Computed values

At the RPBE level, the Σ25 (430)[001] symmetric tilt grain boundary in fcc Cu (remark: not checked against measurements; may depend on the cell's size) shows a work of separation of 2.22 J m⁻².